{"compound": "Sc2O3", "space_group": "#164", "method": "DFT-PBEsol", "hole mass (harmonic mean over directions) [m_e]": 0.789}
{"compound": "Rb3Na2Br5", "space_group": "I4/mmm", "system": "+3% biaxial strain in the (001) plane", "method": "r2SCAN+D3(BJ)", "hole mass (harmonic mean over directions) [m_e]": 1.822, "energy relative to the unstrained cell [meV/atom]": 7.659, "mean in-plane stress, positive in tension [GPa]": 1.059}
{"compound": "KInTi2O6", "space_group": "#121", "system": "at p = 4 GPa", "method": "PW91", "hole mass (harmonic mean over directions) [m_e]": 1.299}
{"compound": "Suzuki-type Na6CdCl8", "method": "PBE+D3", "remark": "doubtful", "hole mass (harmonic mean over directions) [m_e]": 2.381}